Computed values

When Ta incorporated on the Zr sublattice (Ta(Zr)) in Ba2ZrPdO6 in Fm-3m (1 in 4) is calculated with HSE, the computed widest gap near the Fermi level is 1.689 eV and the computed gap between filled and empty levels is 0.000 eV.